Task: estimate the DFT (PBEsol) result for the C atom at the Σ3 twist boundary on the (110) plane of bcc W (A = 0.85 nm² per solute) (remark: only its sign in r2SCAN was checked against measurements).
Answer: Rice-Wang change in the work of separation per solute atom (negative if embrittling) (solute left where the cleavage finds it) -0.62 eV

Q: What does hybrid DFT (HSE06) give for an O atom (bonded to 4 Hf at 2.16 to 2.30 Å; 3.1 Å from the defect's centre; 5.2 Å into the monoclinic HfO2 from the interface) at interstitial H (charge +1; 5.6 Å into the monoclinic HfO2 from the interface) in a stack of (001)-oriented monoclinic HfO2 on amorphous SiO2 (remark: one small model of the interface)?
A: The intrinsic-atomic-orbital (IAO) charge of O (ground state) is -0.80 e.

Task: estimate the r2SCAN+rVV10 result for the band of the rock of CH3 bonded to N (one mode per cell) at the reacting site after the step O-H* + (O)2Hf(NEtMe)2* → (O)3Hf(NEtMe)* + HNEtMe (earlier: Hf(NEtMe)4 binds at O-H and loses NEtMe as HNEtMe, then the grafted group loses NEtMe as HNEtMe to another O-H) on a-SiO2 (4.1 OH/nm²) (simulation cell of 1.5 nm²) (remark: such values missed their lab check in r2SCAN+rVV10; one small patch, and a learned potential made the glass; the product may have lower forms).
Answer: harmonic wavenumber 1131 cm-1

Task: estimate the hybrid DFT (HSE06) result for a Bi dopant on an Al site in GaAl3P4 (P-43m, No. 215) (ordered structure, atoms exchanged with the bulk elements) (remark: not checked against measurements).
Answer: formation energy with Fermi level in mid gap 3.35 eV, most stable charge with Fermi level in mid gap 1 e, formation energy with Fermi level at valence band top (charge +2) 1.46 eV, formation energy with Fermi level at valence band top (charge +1) 2.20 eV and formation energy with Fermi level at valence band top (charge 0) 3.50 eV

Q: What does DFT (r2SCAN) give for a Be dopant on a Ta site in TaC (Fm-3m, No. 225) (Δμi ≤ 0 and vacancy E_f ≥ 0 as the only bounds on the rich limits, no limits from other compounds) (remark: not checked against measurements)?
A: The solution energy (Ta-rich, Be from bulk Be) is 1.85 eV and the solution energy (C-rich, Be from bulk Be) is 1.22 eV.

Task: estimate the BEEF-vdW on rev-vdW-DF2 geometries result for an ordered monolayer of the phosphonic acid C18H39O3P (R-PO(OH)2 → RPO3H* + H*, R = octadecyl, H* on a surface anion) on bare tetragonal SrTiO3(001), TiO2-ended (Γ = 3.3 molecules nm⁻², 1/cell) (remark: not checked against measurements).
Answer: reaction energy per molecule (from the uncoated surface and the gas, negative if favourable) -3.87 eV

Q: What does ωB97X-D3(BJ) give for the TS of the ligand exchange Ti(CH3)Cl3(g) + Al(C2H5)3(g) → Ti(C2H5)Cl3(g) + Al(C2H5)2(CH3)(g) (step 2 of the 2-step path with 2S+1 = 1)?
A: The magnitude of the imaginary frequency is 95 cm-1 and the total Hirshfeld charge on the first reactant's atoms is -0.10 e.

Task: estimate the harmonic transition-state theory on RPBE//rev-vdW-DF2 result for the reaction Ni(EtCp)2* → Ni(EtCp)* + (EtCp)* on Ni/Si-terminated NiSi(111) precovered with 2.6 Si per nm² (A = 1.54 nm²) (remark: DFT didn't follow the whole path; may be too fast, as any rise to the separated fragments isn't counted).
Answer: log10 of the forward rate constant in s⁻¹ (200 °C) -3.7, log10 of the forward rate constant in s⁻¹ (300 °C) -0.8, log10 of the forward rate constant in s⁻¹ (400 °C) 1.2 and log10 of the reaction probability per collision from the gas (300 °C) -19.1

Task: estimate the PBE0-D3(BJ)/SMD//B3LYP-D4 result for the rupture of the Si–N linkage of Si(NH2)3–NHSiH3 (a molecular model of silicon nitride) by H3PO4 and H3O⁺ acting together in water (reactants plus 3 explicit H2O, preformed etchant complex conc. 1 M, associative mechanism) (remark: this method missed its lab check).
Answer: Gibbs energy of the reactant complex relative to the separated reactants (25 °C) -48.1 kJ/mol, Gibbs energy of the first transition state relative to the separated reactants (Si-O forms, 25 °C) -26.5 kJ/mol and Gibbs energy of the third transition state relative to the separated reactants (Si-O forms, 25 °C) -73.6 kJ/mol

Task: estimate the hybrid DFT (HSE06) result for vacant N site near the boundary between HfO2 and GaN(0001) (depth 1.5 Å in GaN, interface 1 = Ga-polar (0001) GaN meeting HfO2, 4 Ga nearest neighbours) (remark: one site in one model).
Answer: net spin moment (charge state 0) 1 μB, shortest distance across the vacancy, Ga-Ga (charge state 0) 2.99 Å and largest Hirshfeld spin of one atom, on Ga (charge state 0) 0.17 μB

Task: estimate the r2SCAN+rVV10 result for Ba/Nb co-doped tetragonal ZrO2 (P42/nmc) with 6.25% Ba and 12.5% Nb on the cation sites (σ = 0, single SQS configuration, Zr26Nb4Ba2O64) (remark: not checked against measurements; the tetragonal cell is distorted, and is tetragonal only on average; the cell is held, and may deform if free).
Answer: mean optical permittivity 5.08

Task: estimate the harmonic transition-state theory on RPBE//rev-vdW-DF2 result for the reaction Ir(MeCp)(cod)* → Ir(cyclo[CCH2CH2CHCHCH2CH2CH])(MeCp)* + H* on Ir(211) precovered with 7.7 CO per nm² (1.82 nm² cell, cod: 1,5-cyclooctadiene) (remark: may be too fast, as any rise to the separated fragments isn't counted).
Answer: log10 of the reaction probability per collision from the gas (300 °C, if the layer doesn't block it) -53.7

Task: estimate the r2SCAN on HSE06 geometries result for an O-site vacancy adjacent to a Na dopant on a Zn site in ZnO (charge 0, spin 1/2, about Cs symmetry, nucleus: O with 4 Zn at 1.93 to 1.99 Å, 1.93 Å from the atom with the most spin, mean of 2 alike) (remark: this charge is never the stable one).
Answer: quadrupole coupling eQVzz/h of ¹⁷O -0.65 MHz and net spin on the atom (in its Voronoi cell) 0.035 electrons

Task: estimate the PBE0-D3(BJ) result for the gas-phase reaction Cu(P(CH3)3)Cp → Cu(P(CH3)3) + Cp (remark: not checked against measurements).
Answer: reaction entropy at 298 K and 1 bar 189 J/(mol K)

Task: estimate the ωB97M-V/C-PCM//B3LYP-D4 result for H3O⁺-assisted hydrolysis of Si(CH3)F2–OSiH3 (a cluster mimicking low-k organosilica) at the Si–O bond in water (microsolvated by 3 additional waters, etchant at 1 mol L⁻¹, second alternative to the lowest-energy path found, associative mechanism) (remark: this method missed its lab check; probably too high, as the hydronium must stay beside the bond).
Answer: Gibbs energy barrier at 25 °C (largest rise from the reactants or any minimum reached first) 111.3 kJ/mol

Task: estimate the optB88-vdW//rev-vdW-DF2 result for the reaction 13 Al(CH3CH(CH2)CH3)3(g) + 3 TiI4(g) → Ti3Al(s) + 12 Al(CH3CH(CH2)CH3)2I(g) + 15/2 CH3CH(CH3)CH3(g) + 15/2 CH3C(CH2)CH3(g) (remark: this method missed its lab check, putting depositions too far uphill).
Answer: electronic reaction energy -0.03 eV, reaction free energy with each gas at 1 bar (200 °C) -8.98 eV, reaction free energy with each gas at 1 bar (300 °C) -10.77 eV and reaction free energy with each gas at 1 bar (400 °C) -12.54 eV